| compound | case | method | result |
|---|---|---|---|
| neutral Na atom interacting with a neutral Hf atom in vacuum | unrestricted formalism, lowest electronic state obtained | scalar-relativistic r2SCAN | net number of unpaired spins (0.25 Å apart) 1; net number of unpaired spins (0.3 Å apart) 1; net number of unpaired spins (0.35 Å apart) 1; net number of unpaired spins (0.4 Å apart) 1; net number of unpaired spins (0.45 Å apart) 1; net number of unpaired spins (0.5 Å apart) 1 |
| AlCl3 adsorbed on α-cristobalite SiO2(101) with 4.9 F per nm² | molecular adsorbate, areal density 0.61 nm⁻² | r2SCAN+rVV10 | shortest bond from adsorbate Al to surface F 1.98 Å; largest change in Al-Cl bond length on adsorption 0.038 Å |